Computed values

| formula | space group | case | method | remark | result |
|---|---|---|---|---|---|
| AlAs₃Ga₃P | #38 | +1.5% equibiaxial strain in (001) | r²SCAN | - | cell volume per atom 22.5 Å3/atom |
| AuTe₂Y | #166 | - | r²SCAN | without LO-TO splitting | maximum zone-center phonon frequency (no LO-TO splitting) 208 cm-1 |